1. KIn2GaI4 in P2/m: PBEsol K-site bond length averaged over the 6 nearest neighbours 3.404 angstrom